compound; space group; case; theory; result
orthorhombic TaZrZn; Cmme, orthorhombic; -; PET-OMAD-S (machine-learned potential); K0 113 GPa
rhombohedral GaIr3YGd; R3m, rhombohedral; at 8 GPa; DFT (PBEsol); atomic volume 17 Å³ per atom